Calculated properties

Q: What does r2SCAN meta-GGA give for the dilute limit of Cd doping in Ru2B3 (P6_3/mmc, hexagonal)?
A: The cadmium heat of solution is 4.42 eV, the ΔH_sol(Cd) at saturation is 4.42 eV, the Cd solute misfit volume ΔV is 6.7 Å3 and the solute–vacancy binding energy of cadmium is 1.03 eV.

Q: What does r2SCAN meta-GGA give for the dilute limit of Cd doping in ZrTi5C3 (C2/m, monoclinic)?
A: The cadmium heat of solution is 2.77 eV, the ΔH_sol(Cd) at saturation is 3.15 eV and the Cd solute misfit volume ΔV is 4.0 Å3.